DFT results

Compound; Space group; Case; Functional; Result; measured
monoclinic Cs₂CuB₂O₅; Cc; -; r²SCAN+rVV10; theoretical lowest direct bandgap 1.67 eV; -
Tl2BrCl; I41md; -; HSE06 hybrid DFT; theoretical lowest direct bandgap 2.92 eV; -
monoclinic Sr₂CoO₃Cl; P2₁/m; -; r²SCAN+U+rVV10; theoretical lowest direct bandgap 1.59 eV; -
monoclinic LiInW₂O₈ (lithium indium double tungstate); P2/c; spin polarisation off; r²SCANh; "theoretical lowest direct bandgap 4.63 eV; ρ 7.53 g/cm^3"; LiInW2O8 (C2/c): density = 7.42 g/cm³ (X-ray density, X-ray diffraction)